First-principles data

1. N₄TiVZr₂(11-20) slab [R3m, no. 160], 6.2 Å slab: PET-OMAD-S (machine-learned potential) surface energy σ 2.61 J/m²
2. Co₇Pt [Fm-3m, no. 225]: DFT-r2SCAN mean density of states in a window of roughly ±0.4 eV centred on E_F 0.847 states/eV per atom, DOS spin polarization near E_F -71.23 %, largest on-site spin moment 1.996 Bohr magnetons
3. Mo₂S₁₂Y₅ [C2/m, no. 12]: PET-OMat-S (machine-learned potential) volume 22.8 Å³/atom
4. NbPd₄Pt(100) slab [Cmmm, no. 65], 7.8 Å slab: OFR2 vacuum work function 4.76 eV
5. Al₄Ni₃Pt [I4/mmm, no. 139]: DFT-r2SCAN mean density of states in a window of roughly ±0.4 eV centred on E_F 0.412 states/eV per atom
6. Se₂Sn [R-3m, no. 166], isolated sheet, thickness 1 layer: rVV10 ionization potential 6.12 eV
7. HfRhPtIn, (100) film, about 8 Å thick, with Tl for the outermost In: DFT-PBEsol mean density of states in a window of roughly ±0.2 eV centred on E_F 0.634 states/eV per atom
8. Ag₂Al₃La [P6/mmm, no. 191], Zr_La, 1 in every 9 substituted: DFT-r2SCAN mean density of states in a window of roughly ±0.4 eV centred on E_F 0.286 states/eV per atom
9. Ni₆Ti₇(10-11) slab [R-3m, no. 166], 4.1 Å slab: DFT-r2SCAN mean density of states in a window of roughly ±0.2 eV centred on E_F 1.439 states/eV per atom
10. RaMn2O3 [C2/m], neutral O interstitial, 36-atom cell, from the pure elements: DFT-PBEsol E_f -2.25 eV
11. macedonite (O₃PbTi), As_Ti, 1 in every 8 substituted: DFT-HSE06 (remark: doubtful) calculated largest gap near E_F 1.445 eV
12. Al₂CuNi₃(100) slab [Cmmm, no. 65], 3.5 Å slab: DFT-PBEsol vacuum work function 4.56 eV
13. BCaRu [P4/nmm, no. 129], neutral V_Ru, 24-atom supercell, referenced to the pure elements: MACE-MPA-0 (machine-learned potential) E_f 2.47 eV
14. B₄Fe [P6₃/mmc, no. 194]: DFT-PBEsol mean density of states in a window of roughly ±0.4 eV centred on E_F 0.343 states/eV per atom, DOS spin polarization near E_F -1.84 %
15. Ag₇AuTi₄ [I4mm, no. 107]: DFT-r2SCAN (remark: doubtful: the cell and its end members may not have kept one structure) energy relative to the composition-weighted average of TiAg₂ and TiAu₂ in their P4/nmm forms 14.28 meV/atom
16. OS₂Sb₂(110) slab [Cmc2₁, no. 36], 7.4 Å slab: vdW-DF-cx CBM depth below vacuum 3.66 eV
17. AsGa₇P₃Sb₃ [P1, no. 1], neutral V_Ga (site 2 of 7), 42-atom supercell, referenced to the pure elements: DFT (LDA) (remark: doubtful: it includes the strain energy of another functional's geometry) E_f 2.85 eV
18. AgAl₄Ni₃(110) slab [P4/mmm, no. 123], 8.1 Å slab: DFT-HSE06 (remark: doubtful: it includes the strain energy of another functional's geometry) surface energy σ 1.53 J/m²
19. F₂Mg, (110) slab, ~10 Å thick: r2SCAN+D3(BJ)-ATM ionization potential 9.22 eV
20. Pd3CuO6 [R3]: HISS mean density of states in a window of roughly ±0.4 eV centred on E_F 0.302 states/eV per atom
21. In₂Rb₄S₅ [P-1, no. 2], N_S (site 3 of 5), N doping level: 10%: DFT-r2SCAN calculated largest gap near E_F 1.325 eV, calculated E_gap (HOMO-LUMO) 1.325 eV
22. BaIrO3 [P63mc]: DFT-PBEsol formation energy from the elements -1.70 eV/atom
23. Pd₃Ta(100) slab [Pmmn, no. 59], 6.8 Å slab: rMS-RPBEl (remark: doubtful: it includes the strain energy of another functional's geometry) surface energy σ 1.83 J/m²
24. CaO₃Pd [P6₃22, no. 182]: DFT-r2SCAN (remark: doubtful) m_e* 2.07 mₑ
25. Ag₃Al₄Mg₂Pd [P1, no. 1]: MACE-MPA-0 (machine-learned potential) (remark: doubtful) volume 17.5 Å³/atom
26. Nb₂ScTa₆ [Immm, no. 71]: DFT (LDA) mean density of states in a window of roughly ±0.4 eV centred on E_F 1.386 states/eV per atom
27. GaIn₅S₃Se₃ [Cm, no. 8], isolated sheet, N = 2 layers: r2SCAN+D3(BJ) cleaving energy 0.27 J/m²
28. Hg₃S₄Sn [I-42m, no. 121]: DFT (LDA) m_e* 0.28 mₑ
29. Cu₂Si(10-10) slab [P-62m, no. 189], 21.9 Å slab: DFT-PBEsol mean density of states in a window of roughly ±0.2 eV centred on E_F 0.268 states/eV per atom
30. BaLi₂MnO₈V₂ [P-3, no. 147], neutral v_Li, 42-atom supercell, referenced to the pure elements: DFT-PBEsol E_f 2.73 eV
31. CuInMgPt(110) slab [F-43m, no. 216], 6.7 Å slab: DFT-HSE06 vacuum work function 4.29 eV
32. Sr2Au4Ga3Al [P-4m2], neutral Ga interstitial, 30-atom cell: DFT-PBEsol mean density of states in a window of roughly ±0.4 eV centred on E_F 0.401 states/eV per atom